Calculated properties

1. potassium ruthenium indium hydride KRuInH6 [P312]: r2SCAN In 5p orbital occupancy per atom 1.6, occupied In 5p band center relative to the valence band maximum -2.92 eV, H 1s orbital occupancy per atom 1.1, occupied H 1s band center relative to the valence band maximum -3.03 eV
2. Ba-Ni-In compound BaNiIn2 [Cmcm]: r2SCAN V_zz at the Ba nucleus 10.9 ×10²¹ V/m², quadrupole asymmetry parameter for barium 0.56, Ba quadrupolar coupling magnitude 61.9 MHz, highest Ba NQR frequency 32.6 MHz, V_zz at the Ni nucleus -1.89 ×10²¹ V/m², quadrupole asymmetry parameter for nickel 0.80
3. ordered InAs0.25P0.75 [P-43m]: r2SCAN+rVV10 average Bader charge of In 0.93 e, average Bader charge of As -0.86 e, average Bader charge of P -0.96 e
4. Cu2AlGeS4 [I-42m]: r2SCAN imaginary part of the dielectric constant due to interband transitions at 3 eV 1.8, imaginary part of the dielectric constant due to interband transitions at 5 eV 6.9
5. Ta-Ni-Cu compound Ta2Ni9Cu [P4/mmm]: r2SCAN Ta 5d orbital occupancy per atom 4.1, occupied Ta 5d band center relative to the Fermi level -3.69 eV, Ni 3d orbital occupancy per atom 8.8, occupied Ni 3d band center relative to the Fermi level -2.17 eV, Cu 3d orbital occupancy per atom 9.8, occupied Cu 3d band center relative to the Fermi level -2.60 eV
6. gadolinium platinum silicide GdPt2Si2 [P4/nmm]: r2SCAN Drude plasma frequency 4.15 eV, RMS Fermi velocity 5.10 ×10⁵ m/s, ρλ 15.5 ×10⁻¹⁶ Ω m², minimum unscreened plasma frequency 3.28 eV, largest principal value of ω_p 4.51 eV, resistivity × MFP along the best axis 13.4 ×10⁻¹⁶ Ω m²
7. Mg-Pd-Cu-Zn compound MgPdCuZn [F-43m]: r2SCAN CIELAB lightness L* 91, CIELAB a* 0.00, yellowness (b*) 38, C* (CIELAB color) 38
8. rubidium gold iodide Rb2AuI8 [C2/m]: r2SCAN+rVV10 Au–I nearest-neighbor distance 2.64 Å, smallest iodine–iodine separation d_min 2.79 Å, Rb–I nearest-neighbor distance 3.67 Å
9. sodium gadolinium titanium oxide NaGdTiO4 [P4/nmm], 155Gd Mössbauer spectrum: r2SCAN Gd isomer shift relative to the SmPd3 source 0.60 mm/s, eQV_zz(Gd) -9.57 mm/s, V_zz at the Gd nucleus -21.7 ×10²¹ V/m², quadrupole asymmetry parameter for gadolinium 0.00
10. Pd-Zn-Al compound PdZn2Al [P63/mmc]: r2SCAN theoretical band-gap energy 0.00 eV
11. barium cobalt phosphide BaCo2P2 [I4/mmm]: r2SCAN average Bader charge of Ba 1.30 e, average Bader charge of Co 0.15 e, average Bader charge of P -0.80 e
12. Hf-Zr-Cu compound Hf2Zr3Cu3 [Immm]: r2SCAN Bader volume averaged over Hf sites 20.8 Å3, Bader volume averaged over Zr sites 16.6 Å3, Bader volume averaged over Cu sites 19.2 Å3